Calculated properties

We ran DFT-r2SCAN on the (S_N + V_N) complex in wurtzite GaN (P6_3mc) (charge 0, Cs symmetry, local vibrational mode: the 2nd highest of 3, in a phonon gap) (remark: the structure may be metastable in r2SCAN) and found that its mode kinetic energy fraction on the defect S is 0.77, its greater of the fractional contributions to the mode kinetic energy from the 2 Ga neighbours 2.28 Å away from the S of the defect is 0.10, its kinetic energy fraction of the mode localized on the smaller contributor of the 2 Ga neighbors at 2.28 Å from the defect S is 0.09 and its angle of the mode eigenvector to the crystallographic c axis at the defect's sulfur atom is 87 deg.